Simulation summary

We ran SOGGA11 on orthorhombic WSi3O8 (C222) and found that its density of states within about 0.4 eV of the Fermi level is 0.469 states/eV per atom.
We ran PBEsol on Pb substituting for In in NaMg2InSe4 (I-42m) (1 in 5) and found that its net spin moment of the cell is 1 μB and its largest spin moment on one atom is 0.132 μB.
When Zn_Ni in cubic MoPtNi4 (F-43m) (on 1 of 16 sublattice sites) is calculated with PBEsol, the density of states within about 0.4 eV of the Fermi level is 0.999 states/eV per atom.
We ran mBEEF on a neutral H interstitial in AlB6N7 (C2) (56-atom cell, from the pure elements) (remark: doubtful: it includes the strain energy of another functional's geometry) and found that its formation energy is 4.50 eV.